Computed values

## amorphous Ta2O5 with 4.7 OH per nm², C atom (in C4H13N2OTi; bonded to 3 H and N; C-N 1.47 Å; one of 2 alike) of the adsorbed product of the step O-Ti(NMe2)3* + H2O → O-Ti(NMe2)2(OH)* + HNMe2 (earlier: Ti(NMe2)4 binds at O-H and loses NMe2 as HNMe2), coverage 0.79 per nm²
PBEsol ΔSCF on r²SCAN+rVV10 geometries results
remark: its lab check passed, but had no case like this; one small patch, and a learned potential made the glass; the surface is metastable, as it has a lower form; the product may have lower forms
core-level C 1s binding energy (from the vacuum level of the adsorbate-free surface, calibrated to one measured line): 289.51 eV

## low quartz SiO2(10-10) with 7.6 vicinal hydroxyls per nm², C atom (bonded to 3 H and Ga; one of 3 alike) of intact adsorbed GaMe3, areal coverage of 0.76 per square nanometer
r²SCAN ΔSCF on r²SCAN+rVV10 geometries results
remark: its lab check passed, but had no case like this
core-level C 1s binding energy (from the vacuum level of the adsorbate-free surface, calibrated to one measured line): 288.96 eV

## bare zinc-blende ZnS(110), C atom (bonded to 2 C and N) of intact adsorbed aniline, areal coverage of 0.82 per square nanometer
r²SCAN ΔSCF on r²SCAN+rVV10 geometries results
remark: its lab check passed, but had no case like this
core-level C 1s binding energy (from the vacuum level of the adsorbate-free surface, calibrated to one measured line): 291.34 eV

## bare Si(111), with adatoms and rest atoms (2×2), C atom (bonded to 3 H and C) of intact adsorbed EtOH, coverage 0.65 per nm²
PBEsol ΔSCF on r²SCAN+rVV10 geometries results
remark: the real surface's full reconstruction is left out
core-level C 1s binding energy (from the vacuum level of the adsorbate-free surface, calibrated to one measured line): 290.60 eV

## Si0.5Ge0.5(100)-2×1 with 1 ML of Cl (one on every dimer atom), C atom (in C2H5; bonded to 3 H and C) of reacted ZnEt2 (split into C2H5ClZn (with Cl from the slab, on Cl) and C2H5 (on Ge)), areal coverage of 0.82 per square nanometer
r²SCAN ΔSCF on r²SCAN+rVV10 geometries results
remark: its lab check passed, but had no case like this; one random arrangement of the alloy; other products may be lower
core-level C 1s binding energy (from the vacuum level of the adsorbate-free surface, calibrated to one measured line): 289.79 eV

## bare monoclinic-phase HfO2 (001) substrate, C atom (bonded to 3 H and N; one of 6 alike) of intact adsorbed HfCp(NMe2)3, areal coverage of 0.95 per square nanometer
PBEsol ΔSCF on r²SCAN+rVV10 geometries results
remark: its lab check passed, but had no case like this; the surface is metastable, as it has a lower form; partly dissociated, with a bond stretched by over 18%; a bond of the surface opens
core-level C 1s binding energy (from the vacuum level of the adsorbate-free surface, calibrated to one measured line): 290.54 eV

## hydroxylated (0001) surface of α-Al2O3 with OH coverages of 5.1 nm⁻² (terminal) and 5.1 nm⁻² (bridging), C atom (in C6H8N, which has no bond to the surface; bonded to 2 C and N) of reacted aniline (turned into C6H8N (with H from the slab, with no bond to the surface)), areal coverage of 0.73 per square nanometer
HSE06 ΔSCF on r²SCAN+rVV10 geometries results
remark: other products may be lower
core-level C 1s binding energy (from the vacuum level of the adsorbate-free surface, calibrated to one measured line): 292.38 eV

## clean Mo(110), C atom (bonded to H, 2 C and Pt, and to Mo of the surface) of intact adsorbed Pt(MeCp)Me3, areal coverage of 0.89 per square nanometer
PBEsol ΔSCF on r²SCAN+rVV10 geometries results
remark: its lab check passed, but had no case like this; partly dissociated, with a bond stretched by over 18%
core-level C 1s binding energy (from the Fermi level, calibrated to one measured line): 284.48 eV

## bare rutile SnO2(110), C atom (in C5HF6O2; bonded to H and 2 C) of reacted hexafluoroacetylacetone (enol) (split into C5HF6O2 (on Sn) and H (on O)), coverage 0.78 per nm²
PBEsol ΔSCF on r²SCAN+rVV10 geometries results
remark: its lab check passed, but had no case like this; other products may be lower
core-level C 1s binding energy (from the vacuum level of the adsorbate-free surface, calibrated to one measured line): 290.59 eV

## bare (0001) face of beta-Si3N4, C atom (bonded to 3 H and C; C-C 1.51 Å) of intact adsorbed GaEt3, areal coverage of 0.67 per square nanometer
HSE06 ΔSCF on r²SCAN+rVV10 geometries results
remark: its lab check passed, but had no case like this; the surface is metastable, as it has a lower form; partly dissociated, with a bond stretched by over 18%; at best metastable, as a reacted form is lower
core-level C 1s binding energy (from the vacuum level of the adsorbate-free surface, calibrated to one measured line): 291.30 eV

## amorphous SiO2 layer between (110)-oriented molybdenum electrodes with an additional 1.8 oxygen atoms per square nanometre, added C atom (bonded to 5 Mo at 1.96 to 2.50 Å; 0.3 Å outside the electrode's outer plane) at interstitial C (0.3 Å outside the electrode's outer plane) in a stack
LAK ΔSCF on r²SCAN geometries results
remark: atoms' shifts narrowly missed their lab check; one small model of the interface; the stack has a lower, rebuilt form; the oxide's binding energies are probably too high
core-level C 1s binding energy (from the Fermi level, calibrated to one measured line): 282.69 eV

## clean Co(0001), C atom (bonded to H, 2 C and Mg; one of 3 alike) of intact adsorbed MgCp2, areal coverage of 1.19 per square nanometer
r²SCAN ΔSCF on r²SCAN+rVV10 geometries results
remark: its lab check passed, but had no case like this; partly dissociated, with a bond stretched by over 18%; at best metastable, as a reacted form is lower
core-level C 1s binding energy (from the Fermi level, calibrated to one measured line): 284.40 eV

## a-InGaZnO4 with OH coverage of 6.9 nm⁻², C atom (in C8H20N2OTa; bonded to 3 H and C; one of 5 alike) of the adsorbed product of the step O-Ta(NtBu)(NEt2)2* + H2O → O-Ta(NtBu)(NEt2)(OH)* + HNEt2 (earlier: Ta(NtBu)(NEt2)3 binds at O-H and loses NEt2 as HNEt2), areal coverage of 0.86 per square nanometer
PBEsol ΔSCF on r²SCAN+rVV10 geometries results
remark: its lab check passed, but had no case like this; one small patch, and a learned potential made the glass; the surface is metastable, as it has a lower form; the product may have lower forms
core-level C 1s binding energy (from the vacuum level of the adsorbate-free surface, calibrated to one measured line): 289.06 eV

## hydroxylated monoclinic ZrO2(001), with 7.5 bridging OH per nm², C atom (in C6H16HfN2; bonded to 3 H and C; C-C 1.52 Å) of the adsorbed product of the step O-H* + O-Hf(NEtMe)3* → (O)2Hf(NEtMe)2* + HNEtMe (earlier: Hf(NEtMe)4 binds at O-H and loses NEtMe as HNEtMe), coverage 0.93 per nm²
r²SCAN ΔSCF on r²SCAN+rVV10 geometries results
remark: its lab check passed, but had no case like this; the product may have lower forms
core-level C 1s binding energy (from the vacuum level of the adsorbate-free surface, calibrated to one measured line): 290.11 eV

## bare Pd(111), C atom (bonded to 3 H and C) of intact adsorbed EtSH, coverage 0.95 per nm²
r²SCAN ΔSCF on r²SCAN+rVV10 geometries results
remark: its lab check passed, but had no case like this
core-level C 1s binding energy (from the Fermi level, calibrated to one measured line): 284.74 eV

## clean Cu(111), C atom (bonded to 2 H, C and Zn; one of 2 alike) of intact adsorbed ZnEt2, areal coverage of 0.67 per square nanometer
RPBE ΔSCF on r²SCAN+rVV10 geometries results
remark: its lab check passed, but had no case like this; at best metastable, as a reacted form is lower
core-level C 1s binding energy (from the Fermi level, calibrated to one measured line): 283.05 eV